DFT results

We ran r2SCAN+SOC on Sc2V2Ge2N in I4/mmm and found that its magnetic anisotropy constant K is 0.24 MJ/m³ and its magnetic anisotropy energy (MAE) is 0.083 meV per magnetic atom.

We ran r2SCAN+SOC on B1 lead selenide (remark: The undoped crystal's own electrons and holes change the coefficient by 10 μV/K or more up to 10¹⁸ per cm³ at 300 K, up to 10¹⁹ at 600 K and up to 10²⁰ at 900 K, and the second set's often at heavier doping and lower temperature too. Those values hang on the gap, and on giving electrons and holes the same relaxation time. r2SCAN usually makes a gap too narrow. HSE06 gives these bands a gap of 0.14 eV) and found that its intrinsic Seebeck coefficient at 300 K with DOS scattering is -11 μV/K and its intrinsic Seebeck coefficient at 900 K with DOS scattering is -19 μV/K.